Simulation summary

When an In atom (bonded to 5 O; 2.63 Å from the defect) at an O vacancy holding two H (charge 0; as one H on metal and a hydroxyl; the missing O was bonded to 3 In; nearest metals In at 2.0 Å, In at 2.1 Å, In at 2.3 Å, Zn at 3.0 Å and Zn at 3.2 Å) in amorphous-phase InGaZnO$_4$ is calculated with r2SCAN (remark: such values missed their lab check, which had only other elements; a learned potential made the glass; it may ionize in a larger cell; includes a lasting rearrangement of the glass; the sign means little, as η is near 1), the ¹¹⁵In NMR quadrupolar coupling parameter C_Q is -221 MHz and the asymmetry parameter of the nuclear quadrupole interaction is 1.
We ran LAK on r2SCAN geometries on an In atom (bonded to 5 O; 2.74 Å from the defect) at interstitial H (charge -1; as a hydroxyl; nearest metals Zn at 2.6 Å, In at 2.7 Å, In at 2.7 Å, Zn at 2.9 Å and In at 2.9 Å) in amorphous indium gallium zinc oxide with an atomic ratio of In:Ga:Zn = 2:1:2 (remark: such values missed their lab check, which had only other elements; a learned potential made the glass; it may ionize in a larger cell; metals trap two of the electrons, and in HSE06 such forms are almost never as stable as charge +1) and found that its ¹¹⁵In NMR quadrupolar coupling parameter C_Q is 229 MHz.
When an In atom (bonded to 5 O at 2.08 to 2.21 Å) in amorphous indium gallium zinc oxide with an atomic ratio of In:Ga:Zn = 4:2:3 (defect-free, quenched sample 5) is calculated with r2SCAN with semicore states (remark: such values missed their lab check, which had only other elements; a learned potential made the glass), the ¹¹⁵In NMR quadrupolar coupling parameter C_Q is -219 MHz.
We ran r2SCAN on an In atom (bonded to 5 O at 2.01 to 2.23 Å) in amorphous indium gallium zinc oxide with an atomic ratio of In:Ga:Zn = 10:1:1 (defect-free, quenched sample 2) (remark: such values missed their lab check, which had only other elements; a learned potential made the glass) and found that its ¹¹⁵In NMR quadrupolar coupling parameter C_Q is 343 MHz and its asymmetry parameter of the nuclear quadrupole interaction is 0.70.
We ran LAK on r2SCAN geometries on an In atom (bonded to 6 O; 2.86 Å from the defect) at interstitial H (charge -1; as a hydroxyl; nearest metals Ga at 2.3 Å, In at 2.6 Å, In at 2.7 Å, Ga at 2.7 Å and In at 2.9 Å) in amorphous indium gallium zinc oxide with an atomic ratio of In:Ga:Zn = 2:2:1 (remark: such values missed their lab check, which had only other elements; a learned potential made the glass; the structure isn't a minimum in HSE06; metals trap two of the electrons, and in HSE06 such forms are almost never as stable as charge +1; the sign means little, as η is near 1) and found that its ¹¹⁵In NMR quadrupolar coupling parameter C_Q is 119 MHz.
When an In atom (neighbours O at 2.16, 2.18, 2.21, 2.26, 2.35 and 2.39 Å; nearest metal Ga at 3.12 Å; 2.72 Å from the defect) at interstitial H (charge +1; as a hydroxyl; nearest metals Zn at 2.5 Å, Zn at 2.5 Å, In at 2.6 Å, Zn at 2.7 Å and In at 2.7 Å) in amorphous In-Ga-Zn oxide (In:Ga:Zn = 1:1:4) is calculated with LAK on r2SCAN geometries (remark: such values missed their lab check, which had only other elements; a learned potential made the glass; includes a lasting rearrangement of the glass), the ¹¹⁵In NMR quadrupolar coupling parameter C_Q is 230 MHz and the asymmetry parameter of the nuclear quadrupole interaction is 0.07.
When an In atom (bonded to 5 O; 3.27 Å from the defect) at interstitial H (charge +1; as a hydroxyl; nearest metals In at 2.4 Å, In at 2.7 Å, In at 2.8 Å, In at 2.9 Å and In at 3.3 Å) in amorphous indium-zinc oxide (2:1 In:Zn) is calculated with HSE06 on r2SCAN geometries (remark: such values missed their lab check, which had only other elements; a learned potential made the glass), the ¹¹⁵In NMR quadrupolar coupling parameter C_Q is -101 MHz.
We ran HSE06 on r2SCAN geometries on an In atom (bonded to 5 O; 3.95 Å from the defect) at an O vacancy holding two H (charge +2; as one H on metal and a hydroxyl; the missing O was bonded to 4 In; nearest metals In at 1.9 Å, In at 2.2 Å, In at 2.3 Å, In at 2.5 Å and In at 3.7 Å) in amorphous In2O3 (remark: such values missed their lab check, which had only other elements; a learned potential made the glass; the sign means little, as η is near 1) and found that its ¹¹⁵In NMR quadrupolar coupling parameter C_Q is 125 MHz.
We ran LAK on r2SCAN geometries on an In atom (bonded to 4 O; 3.19 Å from the defect) at an O vacancy holding two H (charge 0; as two H on metals; the missing O was bonded to 2 In and 1 Ga; nearest metals Ga at 1.8 Å, In at 2.1 Å, Zn at 3.0 Å, In at 3.2 Å and Zn at 3.4 Å) in amorphous indium gallium zinc oxide with an atomic ratio of In:Ga:Zn = 5:1:6 (remark: such values missed their lab check, which had only other elements; a learned potential made the glass; includes a lasting rearrangement of the glass) and found that its ¹¹⁵In NMR quadrupolar coupling parameter C_Q is -176 MHz.
We ran r2SCAN on an In atom (with a share of the trapped electrons; neighbours O at 2.10, 2.10, 2.37 and 2.57 Å; nearest metal In at 2.84 Å; 3.3 Å from the defect) at interstitial H (charge -1; as a hydroxyl; nearest metals Ga at 2.6 Å, Ga at 2.6 Å, In at 2.8 Å, Ga at 3.1 Å and Ga at 3.1 Å) in amorphous In-Ga oxide (In:Ga = 1:5) (remark: such values missed their lab check, which had only other elements; a learned potential made the glass; metals trap two of the electrons, and in HSE06 such forms are almost never as stable as charge +1; the sign means little, as η is near 1) and found that its ¹¹⁵In NMR quadrupolar coupling parameter C_Q is 336 MHz and its asymmetry parameter of the nuclear quadrupole interaction is 0.87.
We ran HSE06 on r2SCAN geometries on an In atom (bonded to 5 O and 1 H; to 5 O without the defect; 2.05 Å from the defect) at interstitial H (charge -1; as H on metal; nearest metals In at 2.0 Å, In at 2.1 Å, In at 2.3 Å, Zn at 2.8 Å and Ga at 3.4 Å) in amorphous In-Ga-Zn oxide (In:Ga:Zn = 5:1:3) (remark: such values missed their lab check, which had only other elements; a learned potential made the glass; usually not the lowest form at this charge) and found that its ¹¹⁵In NMR quadrupolar coupling parameter C_Q is -133 MHz.
When an In atom (bonded to 5 O at 2.02 to 2.25 Å) in amorphous In-Ga-Zn oxide (In:Ga:Zn = 4:1:1) (defect-free, quenched sample 2) is calculated with r2SCAN (remark: such values missed their lab check, which had only other elements; a learned potential made the glass), the ¹¹⁵In NMR quadrupolar coupling parameter C_Q is -200 MHz and the asymmetry parameter of the nuclear quadrupole interaction is 0.06.
When an In atom (bonded to 5 O and 1 H; to 5 O without the defect; 1.82 Å from the defect) at an O vacancy holding one H (charge +1; as H on metal; the missing O was bonded to 1 In, 1 Ga and 2 Zn; nearest metals In at 1.9 Å, Zn at 2.0 Å, Zn at 2.1 Å, Ga at 2.2 Å and Ga at 3.6 Å) in amorphous indium gallium zinc oxide with an atomic ratio of In:Ga:Zn = 2:1:1 is calculated with LAK on r2SCAN geometries (remark: such values missed their lab check, which had only other elements; a learned potential made the glass), the ¹¹⁵In NMR quadrupolar coupling parameter C_Q is -299 MHz.
We ran LAK on r2SCAN geometries on an In atom (bonded to 5 O; 2.85 Å from the defect) at interstitial H (charge +1; as a hydroxyl; nearest metals Zn at 2.3 Å, Zn at 2.5 Å, In at 2.7 Å, Zn at 2.7 Å and In at 2.9 Å) in amorphous indium-zinc oxide (1:1 In:Zn) (remark: such values missed their lab check, which had only other elements; a learned potential made the glass; includes a lasting rearrangement of the glass) and found that its ¹¹⁵In NMR quadrupolar coupling parameter C_Q is -230 MHz.
When an In atom (bonded to 5 O; 2.77 Å from the defect) at interstitial H (charge +1; as a hydroxyl; nearest metals Zn at 2.5 Å, In at 2.5 Å, Zn at 2.7 Å, In at 2.8 Å and Ga at 3.5 Å) in amorphous In-Ga-Zn oxide (In:Ga:Zn = 3:1:2) is calculated with r2SCAN (remark: such values missed their lab check, which had only other elements; a learned potential made the glass; includes a lasting rearrangement of the glass), the ¹¹⁵In NMR quadrupolar coupling parameter C_Q is -390 MHz and the asymmetry parameter of the nuclear quadrupole interaction is 0.58.
We ran r2SCAN on an In atom (bonded to 5 O; 3.30 Å from the defect) at interstitial H (charge -1; as H on metal; nearest metals Ga at 1.6 Å, In at 1.8 Å, Ga at 3.3 Å, In at 3.3 Å and In at 3.5 Å) in amorphous In-Ga oxide (In:Ga = 1:1) (remark: such values missed their lab check, which had only other elements; a learned potential made the glass; usually not the lowest form at this charge; includes a lasting rearrangement of the glass) and found that its ¹¹⁵In NMR quadrupolar coupling parameter C_Q is 349 MHz and its asymmetry parameter of the nuclear quadrupole interaction is 0.23.
We ran r2SCAN on an In atom (bonded to 6 O; 3.94 Å from the defect) at interstitial H (charge -1; as H on metal; nearest metals Zn at 1.7 Å, Zn at 1.7 Å, In at 2.7 Å, In at 3.0 Å and Zn at 3.0 Å) in amorphous In-Zn oxide (In:Zn = 1:5) (remark: such values missed their lab check, which had only other elements; a learned potential made the glass; usually not the lowest form at this charge) and found that its ¹¹⁵In NMR quadrupolar coupling parameter C_Q is 146 MHz and its asymmetry parameter of the nuclear quadrupole interaction is 0.81.
When an In atom (bonded to 6 O at 2.09 to 2.34 Å) in amorphous indium-gallium oxide (2:1 In:Ga) (defect-free, quenched sample 1) is calculated with LAK on r2SCAN geometries (remark: such values missed their lab check, which had only other elements; a learned potential made the glass), the ¹¹⁵In NMR quadrupolar coupling parameter C_Q is -149 MHz.
When an In atom (bonded to 6 O; 3.50 Å from the defect) at an O vacancy (charge 0; the missing O was bonded to 3 In and 1 Ga; nearest metals Ga at 1.6 Å, In at 1.8 Å, In at 2.4 Å, In at 2.7 Å and In at 3.4 Å) in amorphous In-Ga-Zn oxide (In:Ga:Zn = 3:1:1) is calculated with HSE06 on r2SCAN geometries (remark: such values missed their lab check, which had only other elements; a learned potential made the glass), the ¹¹⁵In NMR quadrupolar coupling parameter C_Q is -263 MHz.
When an In atom (bonded to 6 O at 2.06 to 2.30 Å) in amorphous indium gallium zinc oxide with an atomic ratio of In:Ga:Zn = 1:1:2 (defect-free, quenched sample 1) is calculated with r2SCAN with semicore states (remark: such values missed their lab check, which had only other elements; a learned potential made the glass; the sign means little, as η is near 1), the ¹¹⁵In NMR quadrupolar coupling parameter C_Q is 196 MHz.
When an In atom (bonded to 5 O at 2.07 to 2.22 Å) in amorphous indium gallium zinc oxide with an atomic ratio of In:Ga:Zn = 3:2:1 (defect-free, quenched sample 2) is calculated with LAK on r2SCAN geometries (remark: such values missed their lab check, which had only other elements; a learned potential made the glass), the ¹¹⁵In NMR quadrupolar coupling parameter C_Q is 244 MHz.
We ran LAK on r2SCAN geometries on an In atom (bonded to 5 O and 1 H; to 6 O without the defect; 1.84 Å from the defect) at interstitial H (charge -1; as H on metal; nearest metals Zn at 1.7 Å, In at 1.8 Å, In at 2.7 Å, Zn at 3.3 Å and In at 3.4 Å) in amorphous indium gallium zinc oxide with an atomic ratio of In:Ga:Zn = 1:3:6 (remark: such values missed their lab check, which had only other elements; a learned potential made the glass; usually not the lowest form at this charge; the sign means little, as η is near 1) and found that its ¹¹⁵In NMR quadrupolar coupling parameter C_Q is 263 MHz.